Computed values

Task: estimate the rev-vdW-DF2 result for S diffusion along the coherent interface of Cu(111) with two sheets of h-BN (matched at 1:1 surface cells, rotated by 0°, BN strained by 0.7% and 0.7%) (remark: the same calculation in r2SCAN missed its lab check; an idealized interface).
Answer: ΔE_seg (reference: most stable solute site in bulk Cu, negative = segregation favored) -1.27 eV

Task: estimate the DFT (r2SCAN) result for S diffusion along the coincidence interface of Cu(111) with N-terminated wurtzite AlN(000-1) (matched at 13:9 surface cells, rotated by 13.9°, AlN strained by -2.2% and -2.2%) (remark: this method missed its lab check; an idealized interface; the cell's two interfaces act on each other across the thin layer).
Answer: ΔE_seg (reference: most stable solute site in bulk Cu, negative = segregation favored) -0.68 eV

Q: What does DFT (r2SCAN) give for O diffusion along the Σ5 (001) twist grain boundary in fcc Cu (remark: this method missed its lab check)?
A: The ΔE_seg (reference: most stable solute site in bulk Cu, negative = segregation favored) is -0.85 eV.